DFT results

compound & space group & system & functional & remark & result \\
\hline
LaAuGe & - & (11$\bar{2}$0)-oriented slab, thickness ≈ 9 Å, indices referred to the ordered cell, Ag substituted for the outermost Au & DFT-HSE06 & - & density of states N(E) averaged over approximately E$_{F}$ ± 0.2 eV 0.465 states/eV per atom \\
ordered In$_{0.25}$Al$_{0.75}$BAs$_{2}$ & Cm & neutral Al$_{As}$ (site 1 of 8), vs. pure elements, 48 atoms/cell & DFT-PBEsol & - & ΔE$_{f}$ 1.96 eV \\
Sc$_{5}$Si$_{3}$ & I4/mcm & (101) slab, 7.1 Å thin film & DFT-HSE06 & - & density of states N(E) averaged over approximately E$_{F}$ ± 0.2 eV 0.618 states/eV per atom \\
BaLaNiBiO$_{6}$ & Cm & neutral Bi$_{La}$, vs. pure elements, 40 atoms/cell & DFT-PBEsol & - & ΔE$_{f}$ 5.77 eV \\
HgTe & F-43m & Se substituting for Hg, 1 in 16 & DFT-r2SCAN & - & ΔE$_{sub}$ 1.51 eV \\
LiSr$_{3}$Be$_{3}$B$_{3}$O$_{9}$F$_{4}$ & R3m & S$_{F}$ (3-fold site), sublattice concentration 1/8 & DSH & doubtful: the run may have ended in a false, metastable or unconverged electronic or spin state & calculated largest energy gap near the Fermi level 4.770 eV; calculated ε(lowest unoccupied) − ε(highest occupied) 0.000 eV; highest spin moment of any atom 0.485 μB \\
ordered Hf$_{0.5}$Zr$_{0.25}$Ti$_{0.25}$N & R$\bar{3}$m & (11$\bar{2}$0) slab, 6.3 Å thin film & DFT-r2SCAN & - & average nearest-neighbor distance 2.081 Å; film thickness t from the outermost nuclear positions 4.924 Å; shortest interatomic distance 1.982 Å \\
FeTi2Si2 & P4/mbm & - & BEEF-vdW & - & magnetic moment 0.32 Bohr magnetons per atom \\
ZrIrPt$_{2}$ & P4/mmm & Hf$_{Zr}$, sublattice concentration 1/8 & DFT-HSE06 & - & density of states N(E) averaged over approximately E$_{F}$ ± 0.4 eV 0.438 states/eV per atom \\
MnAl$_{4}$ & - & (110)-oriented slab, approx. thickness: 9 Å, orientation: {210} (parent cubic basis) & PBEsol+DMFT & - & highest long-lived on-site d-electron moment in the paramagnetic (PM) phase 1.986 μB; largest unscreened (instantaneous) d-shell local moment 2.589 μB \\
ScTe (scandium monotelluride) & P6$_{3}$/mmc & (11$\bar{2}$0) slab, 4.1 Å thin film & HISS & - & work function φ 3.70 eV \\
Ta$_{4}$GaC$_{3}$ & P6$_{3}$/mmc & - & DFT-r2SCAN & - & density of states N(E) averaged over approximately E$_{F}$ ± 0.4 eV 0.293 states/eV per atom \\